Calculated properties

Within hybrid DFT (HSE06), monoclinic Ti2W3Ni (space group C2) (at 4 GPa) is found to have a density of electronic states g(E) within roughly 0.2 eV on either side of the Fermi level of 0.515 states/eV per atom.

Within DFT (LDA), EuGe2-type BaSi2 (uniaxial [1-100] strain of -1%) is found to have a theoretical energy gap of 0.0 eV. In experiments on unstrained BaSi2 (orthorhombic), the band gap is 1.3 eV (polycrystal, resistivity vs temperature).